Calculated properties

hexagonal La2O3 [P-3m1], vacancy of O, charge +1, spin 1/2, on the O site with 6 La at a mean 2.73 Å, about D3d symmetry, nucleus: O with 4 La at 2.36 to 2.48 Å, 2.36 Å from the atom with the most spin, mean of 6 alike by HSE → ¹⁷O principal hyperfine coupling constant (smallest in magnitude) -1.55 MHz, principal component of A(¹⁷O) with the second-largest magnitude -1.57 MHz, largest-magnitude principal value of the ¹⁷O hyperfine tensor -4.37 MHz, core spin-polarisation contribution to A_iso(¹⁷O) 0.44 MHz